- InAl3As4 (P-43m, no. 215), point defect Be_{Al}, an ordered alloy: DFT-r2SCAN Bader charge of the Be atom in charge state -1 1.58 e
- bare (11-20) face of AlN, neutral Be atom on Al's site, 1.07 nm² cell: r²SCAN+rVV10 (remark: includes a rearrangement of the surface; charges from the smooth valence density) Bader charge of the Be atom (in the top atomic layer) 1.69 e, Bader charge of the Be atom (in the second atomic layer) 1.71 e, Bader charge of the Be atom (in the third atomic layer) 1.71 e, Bader charge of the Be atom (in the fourth atomic layer) 1.70 e, Bader charge of the Be atom (in the fifth atomic layer) 1.70 e